{"formula": "Ru(0001) (clean surface)", "case": "surface Ru atom (bonded to 9 Ru, and to O of the adsorbate; 0.1 Å above the adsorbate-free surface's top heavy atom) beside the adsorbed product of the step MoOCl4 → MoOCl3* + Cl*, at a coverage of 0.99/nm²", "xc": "r2SCAN ΔSCF on r2SCAN+rVV10 geometries", "remark": "its lab check passed, but had no case like this; the product may have lower forms", "EB(Ru 3d5/2) (EF = 0, calibrated to one experimental line) [eV]": 279.92, "Ru 3d5/2 binding energy shift relative to the substrate peak [eV]": -0.07, "initial-state Ru 3d5/2 chemical shift referenced to the substrate signal [eV]": -0.02, "final-state (screening) contribution to the Ru 3d5/2 binding energy shift from the substrate line [eV]": -0.05}
{"formula": "clean (110)-oriented RuAl surface", "case": "surface Ru atom (bonded to H, 6 Al and 4 Ru; level with the adsorbate-free surface's top heavy atom; one of 2 alike) beside reacted Pt(MeCp)Me3 (split into C8H12Pt (on Al and Ru), CH3 (on Al and Ru) and H (on Ru)), at a coverage of 1.00/nm²", "xc": "RPBE ΔSCF on r2SCAN+rVV10 geometries", "remark": "its lab check passed, but had no case like this; its calibration, in a metal, may not carry over; other products may be lower", "EB(Ru 3d5/2) (EF = 0, calibrated to one experimental line) [eV]": 278.59}